Computed values

Crystal, Space group, System, Theory, net spin moment [μB/atom]
MnAu6Ag2, C2/m, (100)-plane biaxial strain: +2.4%, DFT-LDA, 0.5
Sb4MnSe8, R-3m, (0001)-plane biaxial strain: +2.4%, PBEsol+SOC, 0.3